Computed values

Crystal & Space group & Method & Spectral width of the hyperbolic regime [eV] & ⟨ε2^inter⟩ (800–2500 nm) \\
\hline
LaNiCuGe2 & P4/nmm & r2SCAN & 0.00 & 25 \\